With ωB97M-V//ωB97X-D3(BJ), we obtain for gaseous Sn(allyl)Me3 (name: (allyl)trimethyltin) a C 2p character of the orbital vacated on vertical ionization of 84 %, a Sn 5p character of the orbital vacated on vertical ionization of 9 % and an RMS radius of the vertically ionized orbital of 2.1 Å.